Calculated properties

* MgO (space group Fm-3m), Sc on Mg's site next to Sc on Mg's site, in its lowest form at each charge: r2SCAN (remark: not checked against measurements) trap level E_t − E_v (+/0) 5.15 eV, shift per unit pressure of the (+1/0) defect level measured from the valence band edge, E_T − E_V 7 meV/GPa, pressure derivative of the (+1/0) level depth below the conduction-band minimum 54 meV/GPa
* single interstitial Rh atom in a-GeO₂, averaged over cells with only the lowest-energy site of each counted: DD-PBE0 on r2SCAN geometries (remark: not checked against measurements; a learned potential made the glass; this method may prefer other sites) trap level E_t − E_v (2+/+) 3.78 eV, trap level E_t − E_v (+/0) 5.10 eV
* monoclinic IGZO (space group No. 10), N-Sn pair (NO–SnGa), cation-ordered structure, O site coordinated by 2 Ga + 2 Zn (mean distance 2.03 Å), total magnetic moment 1 μB for q = +3 and 0 μB for q = +2: HISS (remark: one charge is never the lowest (negative U); the pair isn't bound at some charges; this method missed its lab check) trap level E_t − E_v (3+/2+) 1.20 eV, trap depth E_c − E_t (3+/2+) 2.85 eV
* bixbyite In2O3 (space group Ia-3), Ti on In's site next to a vacancy of In, on the In site with 6 O neighbours at a mean 2.18 Å and the In site with 6 O neighbours at a mean 2.19 Å, net spin 1 μB at charge +1 and 0 μB at charge 0: r2SCAN (remark: one charge is never the lowest (negative U); this method missed its lab check) trap level E_t − E_v (+/0) 1.02 eV, donor ionization energy (+/0) 0.64 eV